Simulation summary

| Formula | Space group | Case | Functional | Remark | Result |
|---|---|---|---|---|---|
| zircon-type HfSiO4 | - | H_i–V_Hf complex, charge -1, C1 symmetry, local vibrational mode: the 3rd highest of 3 found about its light atoms, in a phonon gap | r2SCAN meta-GGA | its lab check passed, but had no case like this; further local modes may be missing; may lie within the host's longitudinal optical band | harmonic wavenumber 714 1/cm; ¹⁸O-labelled mode wavenumber in the harmonic approximation (label replacing the ¹⁶O of the defect) 706 1/cm |
| V_Mo–Vac_Te defect complex in free-standing monolayer 2H-MoTe2 | - | - | r2SCAN+rVV10 | such values missed their lab check | (+/0) CTL above the VBM -0.05 eV; (+/0) CTL below the CBM 1.22 eV; ε(+1/0) − E_vac -5.12 eV; (0/−) CTL above the VBM 0.53 eV; (0/−) CTL below the CBM 0.64 eV; ε(0/-1) − E_vac -4.54 eV |
| HfO2 (amorphous) | - | reaction Hf-O + H2O → Hf-OH + H-O of one molecule with one Hf-O bond, at the saddle point for one 2.08 Å bond chosen for a low-lying saddle, Hf under attack bound to 6 O, departing O bound to 3 Hf at 106° and 147° from the bond | r2SCAN+rVV10 | a learned potential made the glass; other bonds change too; the attacked bond doesn't fully break | Bader charge on the attacked Hf atom 2.66 e; partial charge (Bader) on the leaving O -1.34 e; AIM charge on the oxygen atom from the reactant molecule -1.32 e; Bader charge q(H) of the transferred atom 0.64 e |
| L12 NbZn3 | Pm-3m | - | DFT (PBEsol) | not checked against measurements | ρ₀λ figure of merit in the constant-mean-free-path approximation 14.7 ×10⁻¹⁶ Ω m² |